According to DFT (PBEsol), AlN (R3m) (under +2.25% of biaxial strain in the (111) plane) has a lattice parameter a of 3.165 Å and a c-axis lattice parameter of 7.521 Å.

According to DFT (PBEsol), Sc₂YAlN₄ (#47) has a lattice parameter a of 3.137 Å, a cell parameter along the b axis of 4.594 Å, a c-axis lattice parameter of 6.293 Å, a crystallographic density Dx of 4.795 g cm⁻³, a mean nearest-neighbor separation of 2.173 Å and an average bond length from Al to its 6 closest atoms of 2.165 Å.

According to AM05, the (010) surface of GaAl2PAs2 (Imm2) (18.0 Å film) has an E_vac − E_CBM of 4.11 eV.

According to DFT (PBEsol), orthorhombic NiGe(100) (#62) (8.0 Å film) has a WF of 4.70 eV.

According to DFT-LDA, the (001) surface of NaBiSe2 (Fd-3m) (6.0 Å film) has an E_vac − E_CBM of 3.49 eV.

At the DFT (PBE) level, Bi₂O₂S(101) (#139) (7.4 Å film) shows a mean nearest-neighbor separation of 2.301 Å, a distance between the top and bottom atomic planes of the slab of 5.885 Å and a minimum atomic pair distance r_min of 2.162 Å.

At the DFT (PBEsol) level, Ga substituting for Ge in GeSi7 (R3m) (under +1% of biaxial strain in the (0001) plane ({111} on the underlying cubic axes), 1 in 4) (remark: doubtful: it includes the strain energy of another functional's geometry) shows a substitutional energy of 0.56 eV.

According to DFT-LDA, a nanosheet of rhombohedral MoS₂ (2 layers) has a directional harmonic mean hole mass ⟨1/mh*⟩⁻¹ of 0.914 m_0.

At the r2SCAN meta-GGA level, neutral antisite Cd on the Zn sublattice (Cd_Zn) (site 2 of 2) in Cd₅Zn₂SSe₆ (#160) (42-atom cell, from the pure elements) shows an E_f of 0.00 eV.

According to r²SCAN+D3(BJ), W₃MoS₇Te (#8) has a directional harmonic mean hole mass ⟨1/mh*⟩⁻¹ of 0.778 m_0.

At the DFT (PBEsol) level, PtPdSi₂ (#99) shows a near-Fermi-level density of states (DOS, window half-width ≈ 0.4 eV) of 0.225 states/eV per atom.

At the DFT-LDA level, neutral antisite Sc on the In sublattice (Sc_In) in YScInN₃ (#156) (24-atom cell, from the pure elements) shows an E_f of -4.26 eV.

According to SevenNet-l3i5 (machine-learned potential), a neutral interstitial H atom (Hᵢ) in TaWSe₄ (#164) (36-atom cell, from the pure elements) (remark: doubtful: it includes the strain energy of another functional's geometry) has an E_f of 3.04 eV.

At the r2SCAN meta-GGA level, Zn₄TeSe₂S (#111) shows a volume per atom of 23.3 A^3/atom.

At the PET-OMat-S (machine-learned potential) level, a neutral Pd monovacancy (V_Pd) in PtPd₂ (#139) (27-atom cell, Pt-rich) shows an E_f of 1.06 eV.

According to DFT-LDA, neutral interstitial O (Oᵢ) in TiO₂ (#180) (27-atom cell, O-rich) has an E_f of 0.47 eV.

At the SevenNet-0+D3(BJ) (machine-learned potential) level, Sn-site Hf (Hf_Sn) in 2H-SnS₂ (#164) (1 in 9) shows a substitutional energy of -3.50 eV.

At the AM05 level, the (100) surface of InAl2PAs2 (Imm2) (8.2 Å film) shows an E_vac − E_CBM of 4.04 eV.

According to DFT (PBE), CaF2-type CoSi₂ has a near-Fermi-level density of states (DOS, window half-width ≈ 0.4 eV) of 0.365 states/eV per atom.

At the DFT (PBEsol) level, a neutral Ge vacancy in β-Ge3N4 (P63/m) (28-atom cell) shows a calculated gap between the highest occupied and lowest unoccupied levels of 0.000 eV.

According to DFT (PBE), a (010)-cut slab of ZrO₂ (about 8 Å thick) has a calculated bandgap of 2.03 eV.

According to DFT (PBEsol), wolframite-type ScTaO₄ has a volume per atom of 11.6 A^3/atom.

At the DFT (PBE) level, Au substituting for Pd (site 1 of 3) in Ti5Pd3Si8 (Pm) (1 in 6) (remark: doubtful: it includes the strain energy of another functional's geometry) shows a substitutional energy of 1.52 eV.

At the r2SCAN meta-GGA level, NiAl5 (P2/m) shows a formation energy from the elements of -0.15 eV atom⁻¹.